{"compound": "Ag2ZrGa", "space_group": "Pnma, #62", "method": "the learned potential PET-MAD, at its own relaxed structure and not DFT's", "mean atomic volume of the MLFF-optimized structure [Å³ per atom]": 18.21, "MLFF-predicted E_form after MLFF relaxation [eV per atom]": -0.154, "ΔE_MLIP vs. competing phases (all phases MLIP-relaxed) [meV atom⁻¹]": 216}
{"compound": "RaLaV2O6", "space_group": "P4/nmm", "method": "r2SCAN+U", "atomic volume [Å³ per atom]": 12}